First-principles data

Crystal; Space group; Method; Formation energy [eV/atom]
SrPd4Si2; No. 136; r²SCAN; -0.71
Pb15Zr16VO48; No. 1; r²SCAN; -2.71
Tm4Ga3Si; No. 25; r²SCAN; -0.79
ScHf4N4; I4/m; r²SCAN; -1.75
NbTcBe4; No. 216; r²SCAN; -0.44
Zn2VO4; Imma; HSE; -1.98
ScHf2N3; No. 194; r²SCAN; -1.95
Hf2CBi; No. 194; r²SCAN; -0.66